{"compound": "titanium solute at the Σ3[1-10](112) symmetrical tilt grain boundary in body-centered cubic molybdenum", "system": "one solute atom per 0.73 nm²", "method": "r²SCAN", "remark": "this method missed its lab check", "solute binding energy at the most stable site relative to a substitutional site in bulk Mo, negative if bound [eV]": 0.13}